Calculated properties

- TiRh9 [P4/m]: PBEsol average linear CTE at 300 K from full quasi-harmonic PBEsol calculations 8.7 ppm/°C, proportion of the expansion from γ > 0 modes offset by γ < 0 modes at 300 K in PBEsol 0.0 %, mismatch between the PBEsol mean linear thermal expansion coefficient over 300–1000 K and 8 × 10⁻⁶ K⁻¹ 0.9 ppm/°C
- HoPd5Ge [P4/mmm]: PBEsol average linear CTE at 300 K from full quasi-harmonic PBEsol calculations 11.1 ppm/°C, proportion of the expansion from γ > 0 modes offset by γ < 0 modes at 300 K in PBEsol 0.0 %
- rock-salt HoP: PBEsol, fully quasi-harmonic average linear CTE at 300 K from full quasi-harmonic PBEsol calculations 9.3 ppm/°C
- SrOsSi3 [I4mm]: PBEsol, fully quasi-harmonic average linear CTE at 300 K from full quasi-harmonic PBEsol calculations 11.5 ppm/°C
- Sc3P [Pnma]: PBEsol average linear CTE at 300 K from full quasi-harmonic PBEsol calculations 10.7 ppm/°C, proportion of the expansion from γ > 0 modes offset by γ < 0 modes at 300 K in PBEsol 0.0 %, mismatch between the PBEsol mean linear thermal expansion coefficient over 300–1000 K and 8 × 10⁻⁶ K⁻¹ 3.2 ppm/°C
- KW2O6 [Fm-3m]: PBEsol average linear CTE at 300 K from full quasi-harmonic PBEsol calculations 4.0 ppm/°C, proportion of the expansion from γ > 0 modes offset by γ < 0 modes at 300 K in PBEsol 6 %, PBEsol thermal pressure coefficient between 300 and 1000 K 3.55 MPa/K
- Heusler LiPd2Ga: PBEsol average linear CTE at 300 K from full quasi-harmonic PBEsol calculations 16.1 ppm/°C, proportion of the expansion from γ > 0 modes offset by γ < 0 modes at 300 K in PBEsol 0.0 %
- YbAgAs [P-62m]: PBEsol, fully quasi-harmonic average linear CTE at 300 K from full quasi-harmonic PBEsol calculations 19.4 ppm/°C
- ScZr2C3 [P-3m1]: PBEsol average linear CTE at 300 K from full quasi-harmonic PBEsol calculations 6.4 ppm/°C, proportion of the expansion from γ > 0 modes offset by γ < 0 modes at 300 K in PBEsol 0.0 %
- sulvanite-type Cu3TaS4 [P-43m]: PBEsol average linear CTE at 300 K from full quasi-harmonic PBEsol calculations 13.2 ppm/°C, proportion of the expansion from γ > 0 modes offset by γ < 0 modes at 300 K in PBEsol 6 %
- AcB2C2 [P4/mbm]: PBEsol, fully quasi-harmonic average linear CTE at 300 K from full quasi-harmonic PBEsol calculations 4.8 ppm/°C
- Sc2Ni4PbSn [P4/mmm]: PBEsol, fully quasi-harmonic average linear CTE at 300 K from full quasi-harmonic PBEsol calculations 17.3 ppm/°C